Simulation summary

Compound & Case & Functional & Remark & Tensile surface stress along the 5.92 Å in-plane lattice vector (compression negative) [N/m] & Transverse surface stress (90° to the 5.92 Å cell axis, tensile > 0) [N/m] & Shear surface stress along the 5.92 Å cell edge (absolute value) [N/m] \\
\hline
free-standing rock-salt (Fm-3m) MgO(100) slab with 8 cation layers & 2 × (NH in place of O) per 35 Å² on each face, 2×2 supercell & r²SCAN+rVV10 & not checked against measurements & 0.24 & 0.24 & 0.00 \\